DFT results

bare Cu(111) slab, reaction Ir(MeCp)(chd) → C12H14Ir* + H* (by C-H scission; Ir(MeCp)(chd) = (1,3-cyclohexadiene)(methylcyclopentadienyl)iridium), 0.88 nm² periodic slab, gas held at 10 Pa | transition-state theory on r²SCAN+rVV10 (remark: this method missed its lab check on sticking probabilities; with estimated vibrations) | Ea(from adsorbed state, 250 °C) in the Arrhenius rate law: 0.83 eV | lg(A/s⁻¹) for the forward reaction of the adsorbed reactant, T = 250 °C: 12.5 | base-10 logarithm of the unimolecular rate constant from the adsorbed state in s⁻¹ at 250 °C: 4.4 | log10 kr (reverse reaction, kr in s⁻¹) at 250 °C: 4.3 | log10 of the reaction probability per surface collision at 250 °C: -4.8
OH-terminated monoclinic HfO2(-111) (2.3 terminal and 2.3 bridging OH nm⁻²), reaction MoO2Cl2 → MoO2Cl* + Cl* at a full inhibitor layer of (dimethylamino)trimethylsilane (bound by SiMe3(NMe2) + H* → SiC3H9* + C2H7N; 3.1 per nm²), 1.31 nm² periodic slab, gas held at 10 Pa | transition-state theory on ωB97M-V//r²SCAN+rVV10 (remark: not checked against measurements; from a constrained structure, not a true saddle; the top may be a constrained point on the way into the layer; the top of the way in, as none of the reaction's own was located; with estimated vibrations) | Ea(from adsorbed state, 400 °C) in the Arrhenius rate law: 0.68 eV | base-10 logarithm of the unimolecular rate constant from the adsorbed state in s⁻¹ at 400 °C: 6.1 | log10 of the forward rate per site in s⁻¹ at 400 °C, ignoring the reverse reaction: -4.1